Simulation summary

## clean m-HfO2(-111), F atom (in F5Mo; bonded to Mo; one of 3 alike) of reacted MoF6 (split into F5Mo (on Hf and O) and F (on Hf)), at a coverage of 0.76/nm²
HSE06 ΔSCF on r2SCAN+rVV10 geometries results
remark: its lab check passed, but had no case like this; other products may be lower; less sure, as electrons probably drifted into a level that the hole pulls down
F 1s XPS binding energy referred to the vacuum level of the surface before adsorption and calibrated to a single measured peak: 690.41 eV

## amorphous Al2O3 with 7.2 OH per nm², F atom (bonded to C, and to Al of the surface) of intact adsorbed CH2F2, coverage 0.90 per nm²
r2SCAN ΔSCF on r2SCAN+rVV10 geometries results
remark: its lab check passed, but had no case like this; one small patch, and a learned potential made the glass; the surface is metastable, as it has a lower form
F 1s XPS binding energy referred to the vacuum level of the surface before adsorption and calibrated to a single measured peak: 693.57 eV

## α-cristobalite SiO2(101) surface with 4.9 single silanol groups per nm², F atom (in ClF2; bonded to Cl; F-Cl 1.64 Å) of reacted ClF3 (split into ClF2HO (with OH from the slab, with no bond to the surface) and F (on Si)), at a coverage of 0.61/nm²
HSE06 ΔSCF on r2SCAN+rVV10 geometries results
remark: its lab check passed, but had no case like this; other products may be lower; less sure, as electrons probably drifted into a level that the hole pulls down
F 1s XPS binding energy referred to the vacuum level of the surface before adsorption and calibrated to a single measured peak: 692.51 eV